{"formula": "monoclinic LiBSe2", "sg": "Cm", "xc": "PBEsol", "lattice constant a [Å]": 7.717, "lattice constant b [Å]": 3.327, "lattice constant c [Å]": 6.184, "density [g/cm³]": 3.801, "mean distance to the nearest neighbour [Å]": 2.076, "β of the conventional cell [°]": 104.8}
{"formula": "tetragonal HfTiNbN3", "sg": "I4mm", "xc": "PBE", "lattice constant a [Å]": 3.119, "lattice constant c [Å]": 13.35, "density [g/cm³]": 9.238, "mean distance to the nearest neighbour [Å]": 2.146}
{"formula": "trigonal Al2Co", "sg": "P-3m1", "xc": "PBEsol", "density [g/cm³]": 4.908, "mean distance to the nearest neighbour [Å]": 2.450, "lattice constant a [Å]": 4.035, "lattice constant c [Å]": 2.709, "mean distance from the Co site to its 14 nearest neighbours [Å]": 2.739}
{"formula": "tetragonal GdRhPdSi2", "sg": "P4/nmm", "xc": "PBE+U", "volume [Å³/atom]": 17.2}
{"formula": "tetragonal MgMnSe2", "sg": "P-4m2", "xc": "PBE+U", "net magnetic moment [μB/atom]": 0.00}
{"formula": "tetragonal TiTaC2", "sg": "P4/mmm", "xc": "LDA", "density of states within about 0.2 eV of the Fermi level [states/eV per atom]": 0.291, "mean Fermi velocity [10⁵ m/s]": 6.903}
{"formula": "CdHgSTe", "sg": "P3m1", "case": "-1.5% biaxial strain in the (0001) plane", "xc": "PBEsol", "strain normal to the (0001) plane [%]": 1.232}
{"formula": "rhombohedral BiFeO3", "sg": "R3c", "case": "no spin", "xc": "PBEsol", "density of states within about 0.2 eV of the Fermi level [states/eV per atom]": 1.028, "energy relative to the ferromagnetic start [meV per Fe atom]": 320.1}
{"formula": "orthorhombic Au2SO4", "sg": "Fddd", "case": "on the lattice of Ag2SO4", "xc": "PBE+D3(BJ)", "mean distance to the nearest neighbour [Å]": 1.735, "mean distance from the Au site to its 2 nearest neighbours [Å]": 2.320}
{"formula": "rhombohedral Na2Hf3Cl8", "sg": "R-3m", "xc": "LDA", "remark": "doubtful: it includes the strain energy of another functional's geometry", "formation energy [eV/atom]": -1.65}
{"formula": "monoclinic PbGe3Si2N8", "sg": "Pm", "xc": "HSE06@PBE", "calculated smallest direct gap [eV]": 2.452}
{"formula": "orthorhombic Y3TaO7", "sg": "Cmcm", "xc": "PBEsol", "lattice constant a [Å]": 7.358, "lattice constant b [Å]": 10.43, "lattice constant c [Å]": 7.437, "density [g/cm³]": 6.511, "mean distance to the nearest neighbour [Å]": 2.086, "shortest distance from O to its first shell of neighbours [Å]": 1.973}